* F-Ge(100) surface (2×1, 1 F on each dimer atom), etch step (*Ge)GeF3 + HF(g) → *GeH + GeF4(g) (HF breaking the last Ge-Ge back bond; once the site has reacted with 2 F2), simulation cell of 1.28 nm²: HSE06-D3(BJ)//r2SCAN+rVV10 (remark: not checked against measurements; may include the relief of strain in an etched pit; other bonds change too) reaction energy (from the separated reactants to the adsorbed products, before desorption) -0.10 eV, desorption energy of the gaseous product 0.41 eV